Computed values

## Ge3C(11-20) slab in P3m1, 5.4 Å film
PET-MAD-S 1.6 (machine-learned potential) results
surface energy: 0.71 J/m²

## PtSn3S2Se6, nanosheet
r²SCAN results
remark: doubtful
electron affinity: 4.95 eV